Calculated properties

crystal  method  remark  result
isolated Mo adatom on Fe(100)  transition-state theory on RPBE  the same calculation in r2SCAN+rVV10 missed its lab check on barriers  rate constant k$_{hop}$(25 °C) per path, easiest direction 1.2e+08 s⁻¹; rate constant k$_{hop}$(100 °C) per path, easiest direction 7.6e+08 s⁻¹; rate constant k$_{hop}$(250 °C) per path, easiest direction 6.5e+09 s⁻¹; rate constant k$_{hop}$(400 °C) per path, easiest direction 2.1e+10 s⁻¹
W adatom (single) on W(110), top layer W_3Pt in composition  transition-state theory on PBEsol with r²SCAN+rVV10's prefactor  not checked against measurements; the added element's arrangement is assumed  rate constant k$_{hop}$(25 °C) per path, easiest direction 8.9e-13 s⁻¹; rate constant k$_{hop}$(100 °C) per path, easiest direction 7.2e-08 s⁻¹; rate constant k$_{hop}$(250 °C) per path, easiest direction 0.028 s⁻¹; rate constant k$_{hop}$(400 °C) per path, easiest direction 36 s⁻¹
a single Ir adatom on Ag(111)  transition-state theory on PBEsol with r²SCAN+rVV10's prefactor  the same calculation in r2SCAN+rVV10 missed its lab check on barriers; only a scale, as the barrier is under 3 kT  rate constant k$_{hop}$(25 °C) per path, easiest direction 1.1e+12 s⁻¹; rate constant k$_{hop}$(100 °C) per path, easiest direction 1.2e+12 s⁻¹; rate constant k$_{hop}$(250 °C) per path, easiest direction 1.3e+12 s⁻¹; rate constant k$_{hop}$(400 °C) per path, easiest direction 1.4e+12 s⁻¹
isolated Hf adatom on Co(0001)  transition-state theory on r²SCAN+rVV10 with RPBE's prefactor  this method missed its lab check on barriers; only a scale, as the barrier is under 3 kT  rate constant k$_{hop}$(400 °C) per path, easiest direction 9.4e+10 s⁻¹
single Cr adatom on bare Ti-terminated TiN(111)  transition-state theory on RPBE with rev-vdW-DF2's prefactor  the same calculation in r2SCAN+rVV10 missed its lab check on barriers; the program warned about an electronic state; the slab's magnetism may be an artefact  rate constant k$_{hop}$(25 °C) per path, easiest direction 4.1e+10 s⁻¹; rate constant k$_{hop}$(100 °C) per path, easiest direction 9e+10 s⁻¹
Cu monomer on a monolayer of Rh strained pseudomorphically to Ir(111)  transition-state theory on r²SCAN+rVV10  not checked against measurements; the program warned about an electronic state; the added element's arrangement is assumed; only a scale, as the barrier is under 3 kT  rate constant k$_{hop}$(250 °C) per path, easiest direction 1.2e+11 s⁻¹; rate constant k$_{hop}$(400 °C) per path, easiest direction 2.2e+11 s⁻¹
a single Pd adatom on Pt(110)  transition-state theory on RPBE with PBEsol's prefactor  the same calculation in r2SCAN+rVV10 missed its lab check on barriers  rate constant k$_{hop}$(25 °C) per path, easiest direction 56 s⁻¹; rate constant k$_{hop}$(100 °C) per path, easiest direction 7700 s⁻¹; rate constant k$_{hop}$(250 °C) per path, easiest direction 2.1e+06 s⁻¹; rate constant k$_{hop}$(400 °C) per path, easiest direction 4.8e+07 s⁻¹
single Cu adatom on a pseudomorphic Ni monolayer on Cu(100)  transition-state theory on PBEsol  not checked against measurements; the added element's arrangement is assumed  rate constant k$_{hop}$(25 °C) per path, easiest direction 4.0 s⁻¹; rate constant k$_{hop}$(100 °C) per path, easiest direction 1000 s⁻¹; rate constant k$_{hop}$(250 °C) per path, easiest direction 580000 s⁻¹; rate constant k$_{hop}$(400 °C) per path, easiest direction 1.9e+07 s⁻¹
single Ir atom adsorbed on the Rh(111) surface at a biaxial tensile strain of 3%  transition-state theory on RPBE with PBEsol's prefactor  not checked against measurements; functionals disagree on its spin  rate constant k$_{hop}$(25 °C) per path, easiest direction 500000 s⁻¹; rate constant k$_{hop}$(100 °C) per path, easiest direction 1.2e+07 s⁻¹; rate constant k$_{hop}$(250 °C) per path, easiest direction 4.2e+08 s⁻¹; rate constant k$_{hop}$(400 °C) per path, easiest direction 3.1e+09 s⁻¹
a single Ru adatom on Mo(110) with W in a quarter of its top layer  transition-state theory on r²SCAN+rVV10  not checked against measurements; the added element's arrangement is assumed  rate constant k$_{hop}$(25 °C) per path, easiest direction 0.0016 s⁻¹; rate constant k$_{hop}$(100 °C) per path, easiest direction 1.7 s⁻¹; rate constant k$_{hop}$(250 °C) per path, easiest direction 5000 s⁻¹; rate constant k$_{hop}$(400 °C) per path, easiest direction 410000 s⁻¹
single Co atom adsorbed on the Ta(110) surface at a biaxial tensile strain of 3%  transition-state theory on PBEsol with r²SCAN+rVV10's prefactor  not checked against measurements; functionals disagree on its spin  rate constant k$_{hop}$(25 °C) per path, easiest direction 54 s⁻¹; rate constant k$_{hop}$(100 °C) per path, easiest direction 7800 s⁻¹; rate constant k$_{hop}$(250 °C) per path, easiest direction 2.3e+06 s⁻¹; rate constant k$_{hop}$(400 °C) per path, easiest direction 5.2e+07 s⁻¹
isolated Cu adatom on a 1T-PtSe$_2$ monolayer  transition-state theory on HSE06//r²SCAN+rVV10 with r²SCAN+rVV10's prefactor  the same calculation in r2SCAN+rVV10 missed its lab check on barriers; may depend on the cell and k-mesh; only a scale, as the barrier is under 3 kT  rate constant k$_{hop}$(400 °C) per path, easiest direction 1.7e+11 s⁻¹
single Ru adatom on Ru(0001) with 1/4 ML of adsorbed S  transition-state theory on PBEsol with r²SCAN+rVV10's prefactor  not checked against measurements; functionals disagree on its spin; the added element's arrangement is assumed  rate constant k$_{hop}$(25 °C) per path, easiest direction 2.3 s⁻¹; rate constant k$_{hop}$(100 °C) per path, easiest direction 630 s⁻¹; rate constant k$_{hop}$(250 °C) per path, easiest direction 370000 s⁻¹; rate constant k$_{hop}$(400 °C) per path, easiest direction 1.3e+07 s⁻¹
a single Mn adatom on bare β-Si3N4(0001)  transition-state theory on r²SCAN+rVV10  this method missed its lab check on barriers; the surface is metastable, as it has a lower form  rate constant k$_{hop}$(25 °C) per path, easiest direction 2e-14 s⁻¹; rate constant k$_{hop}$(100 °C) per path, easiest direction 3.7e-09 s⁻¹; rate constant k$_{hop}$(250 °C) per path, easiest direction 0.0037 s⁻¹; rate constant k$_{hop}$(400 °C) per path, easiest direction 7.8 s⁻¹
a single N adatom on bare β-Mo2N(001)  transition-state theory on RPBE with rev-vdW-DF2's prefactor  the same calculation in r2SCAN+rVV10 missed its lab check on barriers  rate constant k$_{hop}$(25 °C) per path, easiest direction 8.4e-07 s⁻¹; rate constant k$_{hop}$(100 °C) per path, easiest direction 0.0059 s⁻¹; rate constant k$_{hop}$(250 °C) per path, easiest direction 140 s⁻¹; rate constant k$_{hop}$(400 °C) per path, easiest direction 36000 s⁻¹
a single Pt adatom on bare GaN(10-10)  transition-state theory on rev-vdW-DF2 with r²SCAN+rVV10's prefactor  the same calculation in r2SCAN+rVV10 missed its lab check on barriers  rate constant k$_{hop}$(25 °C) per path, easiest direction 0.0023 s⁻¹; rate constant k$_{hop}$(100 °C) per path, easiest direction 2.5 s⁻¹; rate constant k$_{hop}$(250 °C) per path, easiest direction 7200 s⁻¹; rate constant k$_{hop}$(400 °C) per path, easiest direction 590000 s⁻¹
a single Mn adatom on monolayer WSe2  transition-state theory on PBEsol with r²SCAN+rVV10's prefactor  the same calculation in r2SCAN+rVV10 missed its lab check on barriers  rate constant k$_{hop}$(25 °C) per path, easiest direction 1.3e+08 s⁻¹; rate constant k$_{hop}$(100 °C) per path, easiest direction 1e+09 s⁻¹; rate constant k$_{hop}$(250 °C) per path, easiest direction 1.1e+10 s⁻¹; rate constant k$_{hop}$(400 °C) per path, easiest direction 3.9e+10 s⁻¹
single Cu adatom on bare rutile TiO2(110)  transition-state theory on r²SCAN+rVV10  this method missed its lab check on barriers; may depend on the cell and k-mesh; depends on the slab's thickness  rate constant k$_{hop}$(25 °C) per path, easiest direction 22000 s⁻¹; rate constant k$_{hop}$(100 °C) per path, easiest direction 940000 s⁻¹; rate constant k$_{hop}$(250 °C) per path, easiest direction 6.8e+07 s⁻¹; rate constant k$_{hop}$(400 °C) per path, easiest direction 7.2e+08 s⁻¹
single copper adatom on the chlorine-terminated (111) surface of silicon (one chlorine atom per top-layer atom)  transition-state theory on HSE06//r²SCAN+rVV10 with r²SCAN+rVV10's prefactor  the same calculation in r2SCAN+rVV10 missed its lab check on barriers; the program warned about an electronic state; may depend on the cell and k-mesh  rate constant k$_{hop}$(25 °C) per path, easiest direction 4.3e+09 s⁻¹; rate constant k$_{hop}$(100 °C) per path, easiest direction 1.4e+10 s⁻¹; rate constant k$_{hop}$(250 °C) per path, easiest direction 5.7e+10 s⁻¹
Pd adatom on Pd(111)  transition-state theory on RPBE with PBEsol's prefactor  the same calculation in r2SCAN+rVV10 missed its lab check on barriers; the slab's magnetism may be an artefact  rate constant k$_{hop}$(25 °C) per path, easiest direction 3.4e+10 s⁻¹; rate constant k$_{hop}$(100 °C) per path, easiest direction 7.7e+10 s⁻¹
a single Cu adatom on bare monoclinic HfO2(-111)  transition-state theory on HSE06//r²SCAN+rVV10 with r²SCAN+rVV10's prefactor  the same calculation in r2SCAN+rVV10 missed its lab check on barriers  rate constant k$_{hop}$(25 °C) per path, easiest direction 29 s⁻¹; rate constant k$_{hop}$(100 °C) per path, easiest direction 5500 s⁻¹; rate constant k$_{hop}$(250 °C) per path, easiest direction 2.2e+06 s⁻¹; rate constant k$_{hop}$(400 °C) per path, easiest direction 6e+07 s⁻¹